Task: estimate the DFT-r2SCAN result for the bcc W(110) / C11b WSi2(110) junction (listed from the bottom up, matched at 10:4 surface cells, strained by up to 0.5%, each crystal's close-packed rows turned from the last one's by 5°) (remark: an idealized interface).
Answer: lower tungsten net Bader charge per unit area 1.6 e/nm² and Bader net charge per unit area, upper WSi$_2$ -1.6 e/nm²

Task: estimate the DFT-r2SCAN result for the stack with 4 ML of (110) BCC Mo between bottom and top (110) BCC W (listed from the bottom up, strained by up to 0.4%, close-packed rows parallel) (remark: an idealized interface).
Answer: lower tungsten net Bader charge per unit area -0.7 e/nm², net charge per unit area of the Mo from Bader analysis 1.3 e/nm² and Bader charge per area on the upper W (positive = electron loss) -0.7 e/nm²

Task: estimate the DFT-r2SCAN result for the bcc-W(110)/C40-VSi$_2$(0001) heterointerface (listed from the bottom up, matched at 10:4 surface cells, strained by up to 0.5%, each crystal's close-packed rows turned from the last one's by 4°) (remark: an idealized interface).
Answer: lower tungsten net Bader charge per unit area 0.6 e/nm² and Bader net charge per unit area, upper VSi$_2$ -0.6 e/nm²

Task: estimate the DFT-r2SCAN result for the bcc W(110) / 4 atomic planes of W2N (fcc metal with ordered N in half of its octahedral holes)(001) / bcc W(110) junction (listed from the bottom up, matched at 8:3:8 surface cells, strained by up to 3%, each crystal's close-packed rows turned from the last one's by 8° then 8°) (remark: an idealized interface; a layer is distorted or partly rebuilt; a lower structure may exist).
Answer: lower tungsten net Bader charge per unit area 2.2 e/nm², Bader charge per area on the W$_2$N (positive = electron deficit) -3.8 e/nm² and Bader charge per area on the upper W (positive = electron loss) 1.6 e/nm²

Task: estimate the DFT-r2SCAN result for the bcc W(110) / Al-terminated θ-CuAl2(110) junction (listed from the bottom up, matched at 11:4 surface cells, strained by up to 2.3%, each crystal's close-packed rows turned from the last one's by 13°) (remark: an idealized interface; a lower structure may exist).
Answer: lower tungsten net Bader charge per unit area -5.5 e/nm² and Bader net charge per unit area, upper CuAl$_2$ 5.5 e/nm²